Calculated properties

Ag2Cu (space group P4/nmm), (110) surface, 8.0 Å film; r2SCAN meta-GGA; mean nearest-neighbour (NN) spacing 2.632 Å; z_max − z_min of the slab's atomic positions 6.191 Å; minimum atomic pair distance r_min 2.394 Å
Zr₂Ir (101) (space group No. 140), slab thickness = 8.5 Å; r2SCAN meta-GGA; mean nearest-neighbour (NN) spacing 2.664 Å; z_max − z_min of the slab's atomic positions 7.018 Å; minimum atomic pair distance r_min 2.634 Å
InSnBi (space group P3m1), (11-20) surface, 5.1 Å film; r2SCAN meta-GGA; mean nearest-neighbour (NN) spacing 2.956 Å; z_max − z_min of the slab's atomic positions 3.266 Å; minimum atomic pair distance r_min 2.932 Å
Hf₂Sn, slab cut parallel to the (001) plane, approximately 14 Å thick, with Ti on the outermost Hf sites; DFT (PBEsol); mean nearest-neighbour (NN) spacing 2.881 Å; thickness excluding van der Waals radii 12.08 Å; separation between a replacement atom and the closest atom in the rest of the thin film 2.798 Å
InCrO₂ (112̄0) (space group No. 166), slab thickness = 9.0 Å; r2SCAN meta-GGA; mean nearest-neighbour (NN) spacing 2.010 Å; z_max − z_min of the slab's atomic positions 7.481 Å; minimum atomic pair distance r_min 1.873 Å
Cd₂STe (100) (space group No. 31), slab thickness = 13.1 Å; HSE06 hybrid DFT; mean nearest-neighbour (NN) spacing 2.586 Å; z_max − z_min of the slab's atomic positions 11.83 Å; minimum atomic pair distance r_min 2.472 Å
MgScCuZn (110) (space group No. 216), slab thickness = 4.5 Å; r2SCAN meta-GGA; mean nearest-neighbour (NN) spacing 2.631 Å; z_max − z_min of the slab's atomic positions 2.523 Å; minimum atomic pair distance r_min 2.586 Å
KTcO₃ (001) (space group No. 11), slab thickness = 13.0 Å; DFT (PBEsol); mean nearest-neighbour (NN) spacing 1.985 Å; z_max − z_min of the slab's atomic positions 11.01 Å; minimum atomic pair distance r_min 1.693 Å
Sc₄CN (010) (space group No. 12), slab thickness = 9.7 Å; r2SCAN meta-GGA; mean nearest-neighbour (NN) spacing 2.149 Å; z_max − z_min of the slab's atomic positions 8.212 Å; minimum atomic pair distance r_min 2.030 Å
TaTi₂Si₃ (100) (space group No. 10), slab thickness = 5.6 Å; r2SCAN meta-GGA; mean nearest-neighbour (NN) spacing 2.547 Å; z_max − z_min of the slab's atomic positions 4.338 Å; minimum atomic pair distance r_min 2.499 Å
ScHfIrCu (110) (space group No. 216), slab thickness = 4.5 Å; r2SCAN meta-GGA; mean nearest-neighbour (NN) spacing 2.607 Å; z_max − z_min of the slab's atomic positions 2.600 Å; minimum atomic pair distance r_min 2.583 Å
Sr2Zn2GeSn (space group P-6m2), (11-20) surface, 8.9 Å film; r2SCAN meta-GGA; mean nearest-neighbour (NN) spacing 2.725 Å; z_max − z_min of the slab's atomic positions 7.350 Å; minimum atomic pair distance r_min 2.403 Å